* Ca3Mn3N5 (P-1): r²SCAN shifted to the HSE06 gap theoretical absorption edge offset above Eg 0.05 eV, direct-transition absorption onset at α = 10 × 10⁴ cm⁻¹ 1.41 eV, α_dir(589 nm) 24 per μm, photovoltaic efficiency limit of a 0.5 μm film from direct optical transitions 31.9 %
* CoSc7I12 (R-3): r²SCAN+rVV10 shifted to the HSE06 gap theoretical absorption edge offset above Eg 0.07 eV, direct-transition absorption onset at α = 10 × 10⁴ cm⁻¹ 0.98 eV, α_dir(589 nm) 14 per μm, photovoltaic efficiency limit of a 0.5 μm film from direct optical transitions 17.0 %
* HfZr2Ni4Sb4 (I-42m): r²SCAN shifted to the HSE06 gap theoretical absorption edge offset above Eg 0.62 eV, direct-transition absorption onset at α = 10 × 10⁴ cm⁻¹ 1.74 eV, α_dir(589 nm) 35 per μm, photovoltaic efficiency limit of a 0.5 μm film from direct optical transitions 15.5 %
* KGe3As3 (Pnma): r²SCAN+rVV10 shifted to the HSE06 gap theoretical absorption edge offset above Eg 0.25 eV, direct-transition absorption onset at α = 10 × 10⁴ cm⁻¹ 2.27 eV, α_dir(589 nm) 8.8 per μm, photovoltaic efficiency limit of a 0.5 μm film from direct optical transitions 26.0 %
* Na4SrSb2 (R-3m): r²SCAN+rVV10 shifted to the HSE06 gap theoretical absorption edge offset above Eg 0.14 eV, direct-transition absorption onset at α = 10 × 10⁴ cm⁻¹ 2.26 eV, α_dir(589 nm) 6.7 per μm, photovoltaic efficiency limit of a 0.5 μm film from direct optical transitions 29.2 %
* RbTlGeI4 (I4mm): r²SCAN+rVV10 shifted to the HSE06 gap theoretical absorption edge offset above Eg 0.01 eV, direct-transition absorption onset at α = 10 × 10⁴ cm⁻¹ 1.71 eV, α_dir(589 nm) 15 per μm, photovoltaic efficiency limit of a 0.5 μm film from direct optical transitions 33.0 %
* monoclinic RuP4: r²SCAN shifted to the HSE06 gap theoretical absorption edge offset above Eg 0.15 eV, direct-transition absorption onset at α = 10 × 10⁴ cm⁻¹ 2.33 eV, α_dir(589 nm) 6.0 per μm, photovoltaic efficiency limit of a 0.5 μm film from direct optical transitions 26.0 %
* C26H26Br2CuN6O2S2 (P-1): r²SCAN+rVV10 shifted to the HSE06 gap theoretical absorption edge offset above Eg 1.00 eV, direct-transition absorption onset at α = 10 × 10⁴ cm⁻¹ 4.91 eV, α_dir(589 nm) 0.00 per μm, photovoltaic efficiency limit of a 0.5 μm film from direct optical transitions 2.3 %
* W2MoTe2Se4 (P3m1): r²SCAN+rVV10 shifted to the HSE06 gap theoretical absorption edge offset above Eg 0.68 eV, direct-transition absorption onset at α = 10 × 10⁴ cm⁻¹ 1.80 eV, α_dir(589 nm) 17 per μm, photovoltaic efficiency limit of a 0.5 μm film from direct optical transitions 14.6 %
* SnTe2S6 (C2/m): r²SCAN+rVV10 shifted to the HSE06 gap theoretical absorption edge offset above Eg 0.29 eV, direct-transition absorption onset at α = 10 × 10⁴ cm⁻¹ 2.15 eV, α_dir(589 nm) 7.5 per μm, photovoltaic efficiency limit of a 0.5 μm film from direct optical transitions 23.9 %
* LiNiCl4 (P-1): r²SCAN+U+rVV10 shifted to the HSE06 gap theoretical absorption edge offset above Eg 0.10 eV, direct-transition absorption onset at α = 10 × 10⁴ cm⁻¹ 1.65 eV, photovoltaic efficiency limit of a 0.5 μm film from direct optical transitions 28.3 %
* LiPb2InBr6 (R3): r²SCAN shifted to the HSE06 gap+SOC theoretical absorption edge offset above Eg 0.27 eV, direct-transition absorption onset at α = 10 × 10⁴ cm⁻¹ 3.24 eV, α_dir(589 nm) 0.00 per μm, photovoltaic efficiency limit of a 0.5 μm film from direct optical transitions 13.5 %